{"formula": "W2MoO9", "sg": "Cmmm", "xc": "PET-OMAD-S (machine-learned potential)", "lowest optical phonon at the zone centre (negative if imaginary) [cm⁻¹]": -306.1}
{"formula": "Co2 Ni5", "sg": "Immm", "xc": "MEAM (force field)", "lowest optical phonon at the zone centre (negative if imaginary) [cm⁻¹]": 100.2}
{"formula": "Ba1 K2 S2", "sg": "P-3m1", "xc": "r2SCAN+D3(BJ)", "lowest optical phonon at the zone centre (negative if imaginary) [cm⁻¹]": 86.61}
{"formula": "Nb1 O6 Pb2 Ti1", "sg": "P4mm", "xc": "MACE-MPA-0 (machine-learned potential)", "lowest optical phonon at the zone centre (negative if imaginary) [cm⁻¹]": 38.45}
{"formula": "In1 Na7 O4", "sg": "Cmmm", "xc": "MACE-MPA-0 (machine-learned potential)", "lowest optical phonon at the zone centre (negative if imaginary) [cm⁻¹]": 60.43}
{"formula": "Ag1 I6 Lu1 Na2", "sg": "Fm-3m", "xc": "PET-OMAD-S+D3(BJ) (machine-learned potential)", "lowest optical phonon at the zone centre (negative if imaginary) [cm⁻¹]": -55.61}
{"formula": "B1 Co1", "sg": "Cmcm", "case": "+2.4% uniaxial strain along [100]", "xc": "r²SCAN", "lowest optical phonon at the zone centre (negative if imaginary) [cm⁻¹]": 180.7}
{"formula": "Ga2AsBi", "sg": "P3m1", "xc": "MACE-MPA-0 (machine-learned potential)", "lowest optical phonon at the zone centre (negative if imaginary) [cm⁻¹]": 39.28}
{"formula": "N2 Si1 Zn1", "sg": "R3m", "case": "-2.4% biaxial strain in the (0001) plane", "xc": "GGA-PBEsol", "lowest optical phonon at the zone centre (negative if imaginary) [cm⁻¹]": 159.0}
{"formula": "Li1 Tl1 Zn2", "sg": "I4/mmm", "xc": "SevenNet-l3i5 (machine-learned potential)", "lowest optical phonon at the zone centre (negative if imaginary) [cm⁻¹]": 68.18}
{"formula": "ordered GeS0.6Te0.4", "sg": "R-3m", "xc": "SevenNet-l3i5 (machine-learned potential)", "lowest optical phonon at the zone centre (negative if imaginary) [cm⁻¹]": -134.8}
{"formula": "ordered Sr0.5Ca0.5HfO3", "sg": "Pmm2", "xc": "SevenNet-0 (machine-learned potential)", "lowest optical phonon at the zone centre (negative if imaginary) [cm⁻¹]": -153.1}
{"formula": "Al2 Rh1 Ru1", "sg": "P4/mmm", "case": "-1% uniaxial strain along [110]", "xc": "MACE-MPA-0 (machine-learned potential)", "lowest optical phonon at the zone centre (negative if imaginary) [cm⁻¹]": 135.1}
{"formula": "Al1 Mo2 N5 Si2", "sg": "R3m", "xc": "PET-OMat-S (machine-learned potential)", "lowest optical phonon at the zone centre (negative if imaginary) [cm⁻¹]": -77.12}
{"formula": "AgGaSeTe", "sg": "P4/mmm", "xc": "GGA-PBE", "lowest optical phonon at the zone centre (negative if imaginary) [cm⁻¹]": -67.36}
{"formula": "perovskite CsCdF3", "case": "-2% uniaxial strain along [110]", "xc": "GGA-PBEsol", "lowest optical phonon at the zone centre (negative if imaginary) [cm⁻¹]": 72.92}
{"formula": "La2 O6 Sc1 Y1", "sg": "Amm2", "xc": "MACE-MPA-0 (machine-learned potential)", "lowest optical phonon at the zone centre (negative if imaginary) [cm⁻¹]": 81.43}
{"formula": "Cu2 Mo1 Na2 O6", "sg": "C2", "xc": "PET-OMat-S (machine-learned potential)", "lowest optical phonon at the zone centre (negative if imaginary) [cm⁻¹]": 49.14}
{"formula": "stishovite (SiO2)", "sg": "P4_2/mnm", "case": "+1.2% uniaxial strain along [110]", "measured": "unstrained SiO2 (amorphous): electronic permittivity 2.25", "xc": "GGA-PBEsol", "lowest optical phonon at the zone centre (negative if imaginary) [cm⁻¹]": 218.3, "mean electronic relative permittivity": 3.492}
{"formula": "C1 V1", "sg": "P-6m2", "case": "-2% biaxial strain in the (0001) plane", "xc": "r²SCAN", "lowest optical phonon at the zone centre (negative if imaginary) [cm⁻¹]": 515.1}
{"formula": "cubic perovskite KMgF3", "case": "+0.5% biaxial strain in the (110) plane", "xc": "SevenNet-l3i5+D3(BJ) (machine-learned potential)", "lowest optical phonon at the zone centre (negative if imaginary) [cm⁻¹]": 145.0}
{"formula": "α-SnO", "sg": "P4/nmm", "case": "+3.6% biaxial strain in the (001) plane", "xc": "PBE+D3", "lowest optical phonon at the zone centre (negative if imaginary) [cm⁻¹]": 97.78}
{"formula": "Cd2Bi", "sg": "P63/mmc", "xc": "PET-OMAD-S (machine-learned potential)", "lowest optical phonon at the zone centre (negative if imaginary) [cm⁻¹]": 22.82}
{"formula": "Se1 Sn1", "case": "nanosheet, +2% biaxial strain in its plane", "xc": "DFT-LDA", "lowest optical phonon at the zone centre (negative if imaginary) [cm⁻¹]": 50.04}
{"formula": "HfMoCN", "sg": "P3m1", "xc": "MACE-MPA-0 (machine-learned potential)", "lowest optical phonon at the zone centre (negative if imaginary) [cm⁻¹]": 80.27}
{"formula": "BiTeBr", "sg": "P63mc", "case": "on the lattice of BiTeCl", "xc": "rVV10", "lowest optical phonon at the zone centre (negative if imaginary) [cm⁻¹]": 27.53}
{"formula": "Te2 W1", "case": "nanosheet, -1% biaxial strain in its plane", "xc": "PET-OMAD-S (machine-learned potential)", "lowest optical phonon at the zone centre (negative if imaginary) [cm⁻¹]": 120.5}
{"formula": "Hf1 S2 Se2 Sn1", "sg": "P3m1", "case": "-2.25% uniaxial strain along [11-20]", "xc": "rVV10", "lowest optical phonon at the zone centre (negative if imaginary) [cm⁻¹]": 18.36}
{"formula": "B2CS", "sg": "R3m", "case": "at 4.5 GPa", "xc": "GGA-PBEsol", "lowest optical phonon at the zone centre (negative if imaginary) [cm⁻¹]": 280.3, "mean electronic relative permittivity": 8.345}
{"formula": "ordered Mg0.2Zn0.8S", "sg": "R3m", "case": "+1.5% biaxial strain in the (0001) plane", "xc": "GGA-PBE", "lowest optical phonon at the zone centre (negative if imaginary) [cm⁻¹]": 44.59, "mean electronic relative permittivity": 5.529, "long-wavelength refractive index (mean over directions)": 2.351, "birefringence (extraordinary less ordinary index)": -0.042}
{"formula": "cubic BaZrO3", "sg": "Pm-3m", "case": "+2% biaxial strain in the (111) plane", "measured": "unstrained BaZrO3 (Pm-3m): electronic permittivity 4", "xc": "GGA-PBE", "lowest optical phonon at the zone centre (negative if imaginary) [cm⁻¹]": 62.57, "mean electronic relative permittivity": 4.884, "long-wavelength refractive index (mean over directions)": 2.210, "birefringence (extraordinary less ordinary index)": -0.024}
{"formula": "ordered Ge0.5Sn0.5O", "sg": "P4mm", "xc": "r2SCAN+rVV10", "lowest optical phonon at the zone centre (negative if imaginary) [cm⁻¹]": 56.97}